DFT results

r2SCAN run on TlPtBiO6 (P312), biaxially strained by +1.6% in the (10-10) plane finished: unit cell dimension c = 4.738 Å, mass per unit volume = 9.637 g/cm3, average nearest-neighbour interatomic distance = 2.053 Å, smallest first-neighbour distance of bismuth = 2.133 Å, longest Bi–neighbour distance in the first coordination sphere = 2.149 Å, (10-10) out-of-plane strain = -1.345 %
r2SCAN+D3(BJ) run on LiYI4 (C2/m) finished: electron effective mass m* = 0.79 m₀
PET-OMat-S (machine-learned potential) run on Au5Li (P-62m) finished: bulk modulus B = 108 GPa
LDA run on Fe2Pt5Ni2Si (P4/mmm) (remark: doubtful) finished: enthalpy of formation = -0.15 eV/atom
HSE06+D3(BJ) run on borazine (BNH2), at a pressure of 1.5 GPa finished: softest optical mode frequency at q = 0 (negative if unstable) = 59.50 cm^-1
PBEsol run on Nb2Co3 (I4/mmm) finished: volume = 13.0 Å³/atom
OFR2 run on CaNi3Si2 (P6/mmm) (remark: doubtful: it includes the strain energy of another functional's geometry) finished: enthalpy of formation = -0.59 eV/atom
SevenNet-0+D3(BJ) (machine-learned potential) run on SrLa2Se2F4 (I4/mmm) finished: VRH shear modulus G = 31.18 GPa, Young's modulus (Voigt–Reuss–Hill average) = 80.57 GPa, single-crystal elastic constant C11 = 113.7 GPa, single-crystal elastic constant C12 = 40.67 GPa, single-crystal elastic constant C13 = 45.59 GPa, single-crystal elastic constant C33 = 91.22 GPa
PBEsol run on NaBa2O6At (Fm-3m) finished: electron effective mass m* = 0.43 m₀
r2SCAN run on Ti5TaPt6 (Cmmm) finished: volume = 15.4 Å³/atom
HSE06+D3 run on I2Br (C2), +0.5% [100] uniaxial strain (remark: doubtful: it relaxed to a cell whose proportions differ from the given one's by over 8%) finished: volume = 45.6 Å³/atom
PBEsol run on Fe3Co2 (I4/mmm) finished: electron spin polarization in an energy window around E_F = -41.71 %, largest single-site spin moment (m_max) = 2.531 μB, magnetocrystalline anisotropy energy (positive for an easy axis) = -0.059 meV/atom, MCA energy density (+ easy axis, − easy plane) = -0.868 MJ/m³, M_orb for the most magnetic atomic species = 0.049 μB [lab value: Fe0.6Co0.4 (alloy): magnetic anisotropy constant 0.0045 MJ/m³ (293 K, K1; composition in %)]